Q: What does r2SCAN give for ordered HfAs0.75P0.25 in #164?
A: The volume-normalized absorption cross section of a small nanosphere in water (400–700 nm) is 17 μm²/μm³ and the volume-normalized absorption cross section of a small nanosphere in water (700–1350 nm) is 5.2 μm²/μm³.

Task: estimate the r2SCAN result for ordered Hf0.2Zr0.8N in #87.
Answer: volume-normalized absorption cross section of a small nanosphere in water (400–700 nm) 71 μm²/μm³ and volume-normalized absorption cross section of a small nanosphere in water (700–1350 nm) 0.57 μm²/μm³

Q: What does r2SCAN give for Pd2AsSe3 in #12?
A: The volume-normalized absorption cross section of a small nanosphere in water (400–700 nm) is 13 μm²/μm³ and the volume-normalized absorption cross section of a small nanosphere in water (700–1350 nm) is 3.6 μm²/μm³.

Task: estimate the r2SCAN result for Ca6In2N in #225.
Answer: volume-normalized absorption cross section of a small nanosphere in water (400–700 nm) 22 μm²/μm³ and volume-normalized absorption cross section of a small nanosphere in water (700–1350 nm) 11 μm²/μm³

Task: estimate the r2SCAN result for SrCaAuAl in #38.
Answer: volume-normalized absorption cross section of a small nanosphere in water (400–700 nm) 41 μm²/μm³ and volume-normalized absorption cross section of a small nanosphere in water (700–1350 nm) 6.3 μm²/μm³

Q: What does r2SCAN give for SrCoN in #131?
A: The volume-normalized absorption cross section of a small nanosphere in water (400–700 nm) is 17 μm²/μm³ and the volume-normalized absorption cross section of a small nanosphere in water (700–1350 nm) is 5.5 μm²/μm³.

Task: estimate the r2SCAN result for Mg15Si in #187.
Answer: volume-normalized absorption cross section of a small nanosphere in water (400–700 nm) 5.5 μm²/μm³ and volume-normalized absorption cross section of a small nanosphere in water (700–1350 nm) 1.4 μm²/μm³

Q: What does r2SCAN give for LaAg2GeSi in #107?
A: The volume-normalized absorption cross section of a small nanosphere in water (400–700 nm) is 14 μm²/μm³ and the volume-normalized absorption cross section of a small nanosphere in water (700–1350 nm) is 7.6 μm²/μm³.

Q: What does r2SCAN give for SrPd2SnSi in #129?
A: The volume-normalized absorption cross section of a small nanosphere in water (400–700 nm) is 35 μm²/μm³ and the volume-normalized absorption cross section of a small nanosphere in water (700–1350 nm) is 4.3 μm²/μm³.

Task: estimate the r2SCAN result for Fe7Pt in #229.
Answer: volume-normalized absorption cross section of a small nanosphere in water (400–700 nm) 15 μm²/μm³ and volume-normalized absorption cross section of a small nanosphere in water (700–1350 nm) 5.4 μm²/μm³

Task: estimate the r2SCAN result for Ag15ZnIn4 in P4/mmm.
Answer: volume-normalized absorption cross section of a small nanosphere in water (400–700 nm) 21 μm²/μm³ and volume-normalized absorption cross section of a small nanosphere in water (700–1350 nm) 1.6 μm²/μm³

Q: What does r2SCAN give for YScCu4 in #216?
A: The volume-normalized absorption cross section of a small nanosphere in water (400–700 nm) is 23 μm²/μm³ and the volume-normalized absorption cross section of a small nanosphere in water (700–1350 nm) is 6.1 μm²/μm³.

Task: estimate the r2SCAN result for Ni4Al3Ge in #146.
Answer: volume-normalized absorption cross section of a small nanosphere in water (400–700 nm) 13 μm²/μm³ and volume-normalized absorption cross section of a small nanosphere in water (700–1350 nm) 5.1 μm²/μm³

Task: estimate the r2SCAN result for KLi2Au2As2 in #166.
Answer: volume-normalized absorption cross section of a small nanosphere in water (400–700 nm) 20 μm²/μm³ and volume-normalized absorption cross section of a small nanosphere in water (700–1350 nm) 6.8 μm²/μm³

Task: estimate the r2SCAN result for Zr4IrPd in #124.
Answer: volume-normalized absorption cross section of a small nanosphere in water (400–700 nm) 16 μm²/μm³ and volume-normalized absorption cross section of a small nanosphere in water (700–1350 nm) 4.3 μm²/μm³

Q: What does r2SCAN give for LaAu2Ga2 in I4/mmm?
A: The volume-normalized absorption cross section of a small nanosphere in water (400–700 nm) is 26 μm²/μm³ and the volume-normalized absorption cross section of a small nanosphere in water (700–1350 nm) is 5.2 μm²/μm³.